{"compound": "cubic LiMgRuGa", "space_group": "F-43m", "method": "DFT (PBE)", "density [g/cm³]": 5.70, "energy above competing phases [meV/atom]": 8, "cohesive energy [eV/atom]": 3.35, "states at Fermi level [per eV per atom]": 0.41}
{"compound": "orthorhombic SrPbI₄", "space_group": "Pmc2₁", "method": "r2SCAN, of the electrons alone", "birefringence": 0.015, "refractive index": 2.204}